Computed values

| crystal | symmetry | system | functional | remark | surface energy per unit area [J/m²] | experiment |
|---|---|---|---|---|---|---|
| MgSc₃In | Cmcm, #63 | (001) facet, 4.6-Å-thick slab | vdW-DF-cx | doubtful: it includes the strain energy of another functional's geometry | 1.36 | - |
| YNi₄Sn₆ | I4̄2m, #121 | (001) facet, 13.9-Å-thick slab | r²SCAN | - | 0.53 | - |
| HfTa₂Ge₂ | P4/mbm, #127 | (100) facet, 3.5-Å-thick slab | GGA-PBEsol | - | 2.51 | - |
| CaLa₅Au₆ | Immm, #71 | (100) facet, 7.9-Å-thick slab | MS1 | doubtful: it includes the strain energy of another functional's geometry | 0.75 | - |
| Co₂Pd₂Ni | R3m, #160 | (112̄0) facet, 7.8-Å-thick slab | GGA-PBEsol | - | 2.10 | - |
| Pb4Se3Te | Imm2 | (100) surface, 6.2 Å film | PET-MAD-S 1.6 (machine-learned potential) | - | 0.14 | - |
| In₈Se | I4/mmm, #139 | (110) facet, 16.0-Å-thick slab | GGA-PBEsol | - | 0.35 | - |
| LaPdGaAl | R3m, #160 | (112̄0) facet, 6.4-Å-thick slab | PET-OMAD-S (machine-learned potential) | - | 1.18 | - |
| SrPtGa₃ | I4mm, #107 | (100) facet, 8.7-Å-thick slab | GGA-PBEsol | - | 0.99 | - |
| Zr₃Al₂ | P4₂/mnm, #136 | (100) facet, 11.4-Å-thick slab | GGA-PBEsol | - | 2.03 | - |
| Ag₂CuInSe₄ | I4̄2m, #121 | (100) facet, 7.1-Å-thick slab | GGA-PBEsol | - | 0.22 | - |
| SrPdNiZn | R3m, #160 | (112̄0) facet, 8.5-Å-thick slab | LDA | doubtful: it includes the strain energy of another functional's geometry | 1.45 | - |
| V₃Mo₂Cr₄ | P3̄m1, #164 | (101̄0) facet, 14.4-Å-thick slab | N12 | doubtful: it includes the strain energy of another functional's geometry | 3.48 | - |
| RhCoP | P4/nmm, #129 | (101) facet, 9.0-Å-thick slab | PET-OMat-S (machine-learned potential) | - | 1.91 | - |
| O3-sodium titanium disulfide | - | (112̄0) facet, 13.9-Å-thick slab | HISS | doubtful: it includes the strain energy of another functional's geometry | 0.22 | - |
| Ta₂RuAl₃ | P6₃/mmc, #194 | (101̄0) facet, 8.8-Å-thick slab | optB88-vdW | doubtful: it includes the strain energy of another functional's geometry | 1.93 | - |
| Y5PtS4 | I4/mmm | (100) surface, 3.9 Å film | SevenNet-l3i5 (machine-learned potential) | - | 0.95 | - |
| MgPdAuZn | F4̄3m, #216 | (110) facet, 6.6-Å-thick slab | PET-OMat-S (machine-learned potential) | - | 0.86 | - |
| MgY₄Te₅ | I4/m, #87 | (100) facet, 9.6-Å-thick slab | r²SCAN | - | 0.49 | - |
| SrMg₂In₆ | Immm, #71 | (100) facet, 8.9-Å-thick slab | r²SCAN+SOC | doubtful: it includes the strain energy of another functional's geometry | 0.67 | - |
| titanium(IV) oxide (TiO₂) | Pnma, #62 | (001) facet, 9.0-Å-thick slab | Buckingham (force field) | - | 0.73 | TiO2 (rutile, P42/mnm): mean surface energy 2.2 J/m² (calorimetry) |
| MnFe₂Ni | P3m1, #156 | (112̄0) facet, 4.9-Å-thick slab | r²SCAN | - | 1.82 | - |
| PtCu₅ | P2/m, #10 | (001) facet, 12.5-Å-thick slab | r²SCAN | - | 1.71 | - |
| Mg₄Rh₂Ag₃ | P3̄m1, #164 | (101̄0) facet, 7.7-Å-thick slab | GGA-PBEsol | - | 1.52 | - |
| CaSnS₂ | P4/nmm, #129 | (101) facet, 7.6-Å-thick slab | revTPSS | doubtful: it includes the strain energy of another functional's geometry | 0.59 | - |
| Cu₂SiS₂Se | Imm2, #44 | (010) facet, 16.5-Å-thick slab | mBEEF | doubtful: it includes the strain energy of another functional's geometry | 0.23 | - |
| ScRu2CoGa4 | R-3m | (11-20) surface, 8.5 Å film | HSE | doubtful: it includes the strain energy of another functional's geometry | 1.61 | - |
| RhPt | R3̄m, #166 | (101̄1) facet, 9.4-Å-thick slab | HSE | doubtful: it includes the strain energy of another functional's geometry | 2.15 | - |
| IrPdZnSn | I4̄m2, #119 | (100) facet, 12.4-Å-thick slab | MS0 | doubtful: it includes the strain energy of another functional's geometry | 1.33 | - |
| NiGeO₃ | R3̄, #148 | (0001) facet, 4.5-Å-thick slab | LDA+U+SOC | doubtful: it includes the strain energy of another functional's geometry | 1.12 | - |
| barium silicide (BaSi₂) | C2/m, #12 | (010) facet, 10.4-Å-thick slab | HSE | doubtful: it includes the strain energy of another functional's geometry | 0.65 | - |
| CaCo2Sn2 | I4/mmm | (101) surface, 7.8 Å film | BEEF-vdW | doubtful: it includes the strain energy of another functional's geometry | 1.08 | - |